Simulation summary

With PBEsol + Boltzmann transport with a constant mean free path, we obtain for CrB-type strontium monosilicide (structure optimized with r2SCAN, axes chosen so that b > a > c) (remark: not checked against measurements) a transverse orbital magnetoresistance Δρ/ρ at Bλ = 100 T nm (averaged over three axes) of 1.0 %, a transverse orbital magnetoresistance Δρ/ρ at Bλ = 1000 T nm (averaged over three axes) of 50 %, an orbital Δρ/ρ (B ∥ I, three-axis average, Bℓ = 100 T nm) of 0.35 % and an orbital Δρ/ρ (B ∥ I, three-axis average, Bℓ = 1000 T nm) of 10 %. Calculations on intermetallic HfAu3 (space group #59) (r2SCAN cell and atomic positions, with b > c > a) with HSE06 + Boltzmann transport with a constant mean free path (remark: not checked against measurements) yield a transverse orbital magnetoresistance Δρ/ρ at Bλ = 100 T nm (averaged over three axes) of 1.7 %, a transverse orbital magnetoresistance Δρ/ρ at Bλ = 1000 T nm (averaged over three axes) of 34 %, an orbital Δρ/ρ (B ∥ I, three-axis average, Bℓ = 100 T nm) of 0.84 % and an orbital Δρ/ρ (B ∥ I, three-axis average, Bℓ = 1000 T nm) of 13 %. With PBEsol + Boltzmann transport with a constant mean free path, we obtain for thiospinel CuRh2S4 (geometry optimized at the r²SCAN level) (remark: not checked against measurements) a transverse orbital magnetoresistance Δρ/ρ at Bλ = 100 T nm (averaged over three axes) of 2.1 %, a transverse orbital magnetoresistance Δρ/ρ at Bλ = 1000 T nm (averaged over three axes) of 62 %, an orbital Δρ/ρ (B ∥ I, three-axis average, Bℓ = 100 T nm) of 1.2 % and an orbital Δρ/ρ (B ∥ I, three-axis average, Bℓ = 1000 T nm) of 24 %. With r2SCAN + Boltzmann transport with a constant mean free path, we obtain for hcp calcium metal (geometry optimized at the r²SCAN level) (remark: not checked against measurements) a transverse orbital magnetoresistance Δρ/ρ at Bλ = 100 T nm (averaged over three axes) of 3.3 %, a transverse orbital magnetoresistance Δρ/ρ at Bλ = 1000 T nm (averaged over three axes) of 80 %, an orbital Δρ/ρ (B ∥ I, three-axis average, Bℓ = 100 T nm) of 1.6 % and an orbital Δρ/ρ (B ∥ I, three-axis average, Bℓ = 1000 T nm) of 35 %. With r2SCAN + spin-orbit coupling + Boltzmann transport with a constant mean free path, we obtain for intermetallic SrSn3 (space group #166) (geometry optimized at the r²SCAN level) (remark: not checked against measurements) a transverse orbital magnetoresistance Δρ/ρ at Bλ = 100 T nm (averaged over three axes) of 3.9 %, a transverse orbital magnetoresistance Δρ/ρ at Bλ = 1000 T nm (averaged over three axes) of 75 %, an orbital Δρ/ρ (B ∥ I, three-axis average, Bℓ = 100 T nm) of 1.8 % and an orbital Δρ/ρ (B ∥ I, three-axis average, Bℓ = 1000 T nm) of 29 %. Calculations on CsCl-type LaIn (space group Pm-3m) (r2SCAN structure) with LAK + Boltzmann transport with a constant mean free path (remark: not checked against measurements; the lattice has imaginary phonons at 295 K in one or more functionals) yield a transverse orbital magnetoresistance Δρ/ρ at Bλ = 100 T nm (averaged over three axes) of 0.41 %, a transverse orbital magnetoresistance Δρ/ρ at Bλ = 1000 T nm (averaged over three axes) of 27 %, an orbital Δρ/ρ (B ∥ I, three-axis average, Bℓ = 100 T nm) of 0.085 % and an orbital Δρ/ρ (B ∥ I, three-axis average, Bℓ = 1000 T nm) of 2.6 %. With LAK + Boltzmann transport with a constant mean free path, we obtain for 1T'-tantalum(IV) telluride (crystal structure from r²SCAN, cell edges b, c, a in order of increasing length) (remark: not checked against measurements; without dispersion, so weakly bound layers or chains may lie too far apart) a transverse orbital magnetoresistance Δρ/ρ at Bλ = 100 T nm (averaged over three axes) of 3.3 %, a transverse orbital magnetoresistance Δρ/ρ at Bλ = 1000 T nm (averaged over three axes) of 70 %, an orbital Δρ/ρ (B ∥ I, three-axis average, Bℓ = 100 T nm) of 2.2 % and an orbital Δρ/ρ (B ∥ I, three-axis average, Bℓ = 1000 T nm) of 35 %. Calculations on SrPdIn4 (space group Cmcm) (r2SCAN structure, axes a < c < b) with PBEsol + Boltzmann transport with a constant mean free path (remark: not checked against measurements) yield a transverse orbital magnetoresistance Δρ/ρ at Bλ = 100 T nm (averaged over three axes) of 4.1 %, a transverse orbital magnetoresistance Δρ/ρ at Bλ = 1000 T nm (averaged over three axes) of 73 %, an orbital Δρ/ρ (B ∥ I, three-axis average, Bℓ = 100 T nm) of 1.8 % and an orbital Δρ/ρ (B ∥ I, three-axis average, Bℓ = 1000 T nm) of 24 %. With r2SCAN + Boltzmann transport with a constant mean free path, we obtain for bcc elemental lithium (geometry optimized at the r²SCAN level) (remark: not checked against measurements) a transverse orbital magnetoresistance Δρ/ρ at Bλ = 100 T nm (averaged over three axes) of 0.002 %, a transverse orbital magnetoresistance Δρ/ρ at Bλ = 1000 T nm (averaged over three axes) of 0.11 %, an orbital Δρ/ρ (B ∥ I, three-axis average, Bℓ = 100 T nm) of 0.001 % and an orbital Δρ/ρ (B ∥ I, three-axis average, Bℓ = 1000 T nm) of 0.090 %. With r2SCAN + Boltzmann transport with a constant mean free path, we obtain for CaAu (space group Cmcm) (r2SCAN structure, axes a < c < b) (remark: not checked against measurements) a transverse orbital magnetoresistance Δρ/ρ at Bλ = 100 T nm (averaged over three axes) of 1.1 %, a transverse orbital magnetoresistance Δρ/ρ at Bλ = 1000 T nm (averaged over three axes) of 35 %, an orbital Δρ/ρ (B ∥ I, three-axis average, Bℓ = 100 T nm) of 0.49 % and an orbital Δρ/ρ (B ∥ I, three-axis average, Bℓ = 1000 T nm) of 14 %. Calculations on calcium diantimonide (space group #11) (r²SCAN geometry, b < a < c setting) with PBEsol + Boltzmann transport with a constant mean free path (remark: not checked against measurements; without dispersion, so weakly bound layers or chains may lie too far apart) yield a transverse orbital magnetoresistance Δρ/ρ at Bλ = 100 T nm (averaged over three axes) of 2.6 %, a transverse orbital magnetoresistance Δρ/ρ at Bλ = 1000 T nm (averaged over three axes) of 73 %, an orbital Δρ/ρ (B ∥ I, three-axis average, Bℓ = 100 T nm) of 1.2 % and an orbital Δρ/ρ (B ∥ I, three-axis average, Bℓ = 1000 T nm) of 27 %. Calculations on CsCl-type CaHg (space group Pm-3m) (r2SCAN structure) with PBEsol + Boltzmann transport with a constant mean free path (remark: not checked against measurements) yield a transverse orbital magnetoresistance Δρ/ρ at Bλ = 100 T nm (averaged over three axes) of 1.5 %, a transverse orbital magnetoresistance Δρ/ρ at Bλ = 1000 T nm (averaged over three axes) of 30 %, an orbital Δρ/ρ (B ∥ I, three-axis average, Bℓ = 100 T nm) of 0.30 % and an orbital Δρ/ρ (B ∥ I, three-axis average, Bℓ = 1000 T nm) of 4.9 %. With HSE06 + Boltzmann transport with a constant mean free path, we obtain for potassium hexaboride (space group #221) (geometry optimized at the r²SCAN level) (remark: not checked against measurements) a transverse orbital magnetoresistance Δρ/ρ at Bλ = 100 T nm (averaged over three axes) of 0.24 %, a transverse orbital magnetoresistance Δρ/ρ at Bλ = 1000 T nm (averaged over three axes) of 13 %, an orbital Δρ/ρ (B ∥ I, three-axis average, Bℓ = 100 T nm) of 0.12 % and an orbital Δρ/ρ (B ∥ I, three-axis average, Bℓ = 1000 T nm) of 2.9 %. With r2SCAN + Boltzmann transport with a constant mean free path, we obtain for lutetium carbide (Lu4C7) (space group #14) (r2SCAN cell and atomic positions, with b > c > a) (remark: not checked against measurements; its Fermi surface is small, so slight doping could change this greatly; it has a gap, or nearly one, in some functional, so may be no metal) a transverse orbital magnetoresistance Δρ/ρ at Bλ = 100 T nm (averaged over three axes) of 2.1 %, a transverse orbital magnetoresistance Δρ/ρ at Bλ = 1000 T nm (averaged over three axes) of 130 %, an orbital Δρ/ρ (B ∥ I, three-axis average, Bℓ = 100 T nm) of 0.33 % and an orbital Δρ/ρ (B ∥ I, three-axis average, Bℓ = 1000 T nm) of 2.4 %. Calculations on Zr5Sb3P (space group #193) (geometry optimized at the r²SCAN level) with r2SCAN + Boltzmann transport with a constant mean free path (remark: not checked against measurements) yield a transverse orbital magnetoresistance Δρ/ρ at Bλ = 100 T nm (averaged over three axes) of 3.7 %, a transverse orbital magnetoresistance Δρ/ρ at Bλ = 1000 T nm (averaged over three axes) of 87 %, an orbital Δρ/ρ (B ∥ I, three-axis average, Bℓ = 100 T nm) of 2.3 % and an orbital Δρ/ρ (B ∥ I, three-axis average, Bℓ = 1000 T nm) of 35 %. With PBEsol + Boltzmann transport with a constant mean free path, we obtain for platinum thallium phosphide (Pt5TlP) (space group #123) (geometry optimized at the r²SCAN level) (remark: not checked against measurements) a transverse orbital magnetoresistance Δρ/ρ at Bλ = 100 T nm (averaged over three axes) of 1.2 %, a transverse orbital magnetoresistance Δρ/ρ at Bλ = 1000 T nm (averaged over three axes) of 41 %, an orbital Δρ/ρ (B ∥ I, three-axis average, Bℓ = 100 T nm) of 0.40 % and an orbital Δρ/ρ (B ∥ I, three-axis average, Bℓ = 1000 T nm) of 11 %. Calculations on Hf5Ge3 (space group P63/mcm) (r2SCAN structure) with PBEsol + Boltzmann transport with a constant mean free path (remark: not checked against measurements) yield a transverse orbital magnetoresistance Δρ/ρ at Bλ = 100 T nm (averaged over three axes) of 2.3 %, a transverse orbital magnetoresistance Δρ/ρ at Bλ = 1000 T nm (averaged over three axes) of 43 %, an orbital Δρ/ρ (B ∥ I, three-axis average, Bℓ = 100 T nm) of 1.0 % and an orbital Δρ/ρ (B ∥ I, three-axis average, Bℓ = 1000 T nm) of 16 %. Calculations on CsCl-type LiPd (geometry optimized at the r²SCAN level) with r2SCAN + spin-orbit coupling + Boltzmann transport with a constant mean free path (remark: not checked against measurements) yield a transverse orbital magnetoresistance Δρ/ρ at Bλ = 100 T nm (averaged over three axes) of 0.23 %, a transverse orbital magnetoresistance Δρ/ρ at Bλ = 1000 T nm (averaged over three axes) of 4.2 %, an orbital Δρ/ρ (B ∥ I, three-axis average, Bℓ = 100 T nm) of 0.022 % and an orbital Δρ/ρ (B ∥ I, three-axis average, Bℓ = 1000 T nm) of 0.65 %. Calculations on TaPtTe5 (space group Cmcm) (r2SCAN structure, axes a < b < c) with PBEsol + Boltzmann transport with a constant mean free path (remark: not checked against measurements; without dispersion, so weakly bound layers or chains may lie too far apart) yield a transverse orbital magnetoresistance Δρ/ρ at Bλ = 100 T nm (averaged over three axes) of 2.7 %, a transverse orbital magnetoresistance Δρ/ρ at Bλ = 1000 T nm (averaged over three axes) of 60 %, an orbital Δρ/ρ (B ∥ I, three-axis average, Bℓ = 100 T nm) of 1.2 % and an orbital Δρ/ρ (B ∥ I, three-axis average, Bℓ = 1000 T nm) of 13 %. With LAK + Boltzmann transport with a constant mean free path, we obtain for YZnAl (space group P63/mmc) (r2SCAN structure) (remark: not checked against measurements) a transverse orbital magnetoresistance Δρ/ρ at Bλ = 100 T nm (averaged over three axes) of 2.7 %, a transverse orbital magnetoresistance Δρ/ρ at Bλ = 1000 T nm (averaged over three axes) of 61 %, an orbital Δρ/ρ (B ∥ I, three-axis average, Bℓ = 100 T nm) of 1.2 % and an orbital Δρ/ρ (B ∥ I, three-axis average, Bℓ = 1000 T nm) of 23 %. Calculations on hafnium osmium silicide (HfOsSi) (space group #189) (geometry optimized at the r²SCAN level) with r2SCAN + Boltzmann transport with a constant mean free path (remark: not checked against measurements) yield a transverse orbital magnetoresistance Δρ/ρ at Bλ = 100 T nm (averaged over three axes) of 1.6 %, a transverse orbital magnetoresistance Δρ/ρ at Bλ = 1000 T nm (averaged over three axes) of 54 %, an orbital Δρ/ρ (B ∥ I, three-axis average, Bℓ = 100 T nm) of 0.72 % and an orbital Δρ/ρ (B ∥ I, three-axis average, Bℓ = 1000 T nm) of 13 %. Calculations on LaOs2B2 (space group Fddd) (r2SCAN structure, axes a < b < c) with r2SCAN + Boltzmann transport with a constant mean free path (remark: not checked against measurements) yield a transverse orbital magnetoresistance Δρ/ρ at Bλ = 100 T nm (averaged over three axes) of 1.5 %, a transverse orbital magnetoresistance Δρ/ρ at Bλ = 1000 T nm (averaged over three axes) of 39 %, an orbital Δρ/ρ (B ∥ I, three-axis average, Bℓ = 100 T nm) of 0.48 % and an orbital Δρ/ρ (B ∥ I, three-axis average, Bℓ = 1000 T nm) of 9.5 %. Calculations on magnesium platinum phosphide (MgPt5P) (space group #123) (geometry optimized at the r²SCAN level) with r2SCAN + spin-orbit coupling + Boltzmann transport with a constant mean free path (remark: not checked against measurements) yield a transverse orbital magnetoresistance Δρ/ρ at Bλ = 100 T nm (averaged over three axes) of 0.96 %, a transverse orbital magnetoresistance Δρ/ρ at Bλ = 1000 T nm (averaged over three axes) of 28 %, an orbital Δρ/ρ (B ∥ I, three-axis average, Bℓ = 100 T nm) of 0.26 % and an orbital Δρ/ρ (B ∥ I, three-axis average, Bℓ = 1000 T nm) of 10 %. Calculations on Mg2Rh5GeB2 (space group #127) (geometry optimized at the r²SCAN level) with r2SCAN + Boltzmann transport with a constant mean free path (remark: not checked against measurements) yield a transverse orbital magnetoresistance Δρ/ρ at Bλ = 100 T nm (averaged over three axes) of 4.8 %, a transverse orbital magnetoresistance Δρ/ρ at Bλ = 1000 T nm (averaged over three axes) of 91 %, an orbital Δρ/ρ (B ∥ I, three-axis average, Bℓ = 100 T nm) of 2.3 % and an orbital Δρ/ρ (B ∥ I, three-axis average, Bℓ = 1000 T nm) of 40 %.